According to HSE06+D3, In2TeS4 in C2/m, no. 12 (-2.25% equibiaxial strain in (001)) (remark: without LO-TO splitting) has a top zone-centre optical mode of 364 1/cm.

At the vdW-DF3-opt1 level, SrAg2Se2 in P-3m1, no. 164 (remark: without LO-TO splitting) shows a top zone-centre optical mode of 168 1/cm.

According to DFT-r2SCAN, MoIr2Zn in P4/mmm, no. 123 (remark: without LO-TO splitting) has a top zone-centre optical mode of 240 1/cm.

At the MACE-MPA-0 (machine-learned potential) level, Hf4N in Pm-3m, no. 221 (remark: without LO-TO splitting) shows a top zone-centre optical mode of 446 1/cm.

According to DFT-r2SCAN, ZrVSn in I4/mmm (remark: without LO-TO splitting) has a top zone-centre optical mode of 272 1/cm.

According to DFT-PBEsol, PtSnSb in Pmn2_1, no. 31 (remark: without LO-TO splitting) has a top zone-centre optical mode of 191 1/cm.

According to GFN1-xTB (tight binding), B2PAs in Pmc2_1, no. 26 (-1.2% equibiaxial strain in (001)) (remark: without LO-TO splitting) has a top zone-centre optical mode of 775 1/cm.

According to DFT-PBEsol, MoSi2-type Au2Al in I4/mmm (+2% biaxial strain in the (110) plane) (remark: without LO-TO splitting) has a top zone-centre optical mode of 233 1/cm.

According to SevenNet-l3i5+D3(BJ) (machine-learned potential), LaAlCO in R-3m, no. 166 (remark: without LO-TO splitting) has a top zone-centre optical mode of 666 1/cm.

At the PET-OMAD-S (machine-learned potential) level, CaAuZn2Si in I4mm, no. 107 (-3.6% strain along [100], no Poisson relaxation) (remark: without LO-TO splitting) shows a top zone-centre optical mode of 359 1/cm.

At the r2SCAN+rVV10 level, Pb2GeO4 in P1 (remark: without LO-TO splitting) shows a top zone-centre optical mode of 720 1/cm.

At the DFT-PBEsol level, CaTiPt2Ge in I-4m2, no. 119 (remark: without LO-TO splitting) shows a top zone-centre optical mode of 276 1/cm.

According to DFT-PBEsol, Hf2NbRh6Zn3 in Immm, no. 71 (-2.25% [010] uniaxial strain) (remark: without LO-TO splitting) has a top zone-centre optical mode of 228 1/cm.

According to DFT-PBEsol, Ga6P2As3Sb in P-4m2, no. 115 (+2% equibiaxial strain in (001)) (remark: without LO-TO splitting) has a top zone-centre optical mode of 339 1/cm.

According to DFT-PBEsol, ZnIn2SeS3 in Cm (remark: without LO-TO splitting) has a top zone-centre optical mode of 326 1/cm.

According to PET-OMAD-S (machine-learned potential), CaRhZn in Imma, no. 74 (remark: without LO-TO splitting) has a top zone-centre optical mode of 244 1/cm.

At the DFT-PBEsol level, Cd6S5Te in Cm, no. 8 (remark: without LO-TO splitting) shows a top zone-centre optical mode of 291 1/cm.

At the PET-MAD-S 1.6 (machine-learned potential) level, InGa2P2As in I-4m2, no. 119 (remark: without LO-TO splitting) shows a top zone-centre optical mode of 343 1/cm.

At the DFT-PBEsol level, Ga5AlP4Sb2 in Pmm2, no. 25 (+0.75% equibiaxial strain in (001)) (remark: without LO-TO splitting) shows a top zone-centre optical mode of 404 1/cm.

According to DFT-PBEsol, Rh2CdHg3 in Cmmm, no. 65 (-1.5% [010] uniaxial strain) (remark: without LO-TO splitting) has a top zone-centre optical mode of 169 1/cm.

At the DFT-HSE06 level, MgYZn2In in I-4m2, no. 119 (remark: without LO-TO splitting) shows a top zone-centre optical mode of 255 1/cm.

According to DFT-HSE06, BaAl2O4 in P6322 (remark: without LO-TO splitting) has a top zone-centre optical mode of 974 1/cm.

At the MEAM (force field) level, CSi3 in P-6m2, no. 187 ((0001) plane strained biaxially by +2.25%, remaining dimensions unchanged) (remark: without LO-TO splitting) shows a top zone-centre optical mode of 834 1/cm.

At the PET-MAD-S 1.6 (machine-learned potential) level, Ga2Al2N3As in P3m1, no. 156 (remark: without LO-TO splitting) shows a top zone-centre optical mode of 705 1/cm.